First-principles data

Crystal & System & Functional & Remark & Onset energy of the oxygen K-edge NEXAFS spectrum at the 0.25 Mb level [eV] & Normalized first moment of the O K-edge XAS spectrum over 528–548 eV [eV] & E$_{peak}$ of the O K-edge absorption (single peak) [eV] \\
\hline
InGaZnO$_4$ (amorphous, low density, 4.75 g/cm³) & O atom (neighbours Ga at 1.86 Å (which has 4 O), Ga at 1.86 Å (4 O), Zn at 2.03 Å (4 O)), quenched sample no. 3, free of defects, convolved with a 1 eV broadening function, energies calibrated on the observed peak of ZnO & r²SCAN with half a core hole & such values missed their lab check; a learned potential made the glass & 532.70 & 538.90 & 535.9 \\